rutile TiO2 (P42/mnm), (0 0 1) surface plane, 7.4 Å slab / PBE / specific surface energy: 1.6 J/m^2; vs lab value: TiO2 (rutile, P42/mnm): mean surface energy = 2.2 J/m² (surface enthalpy)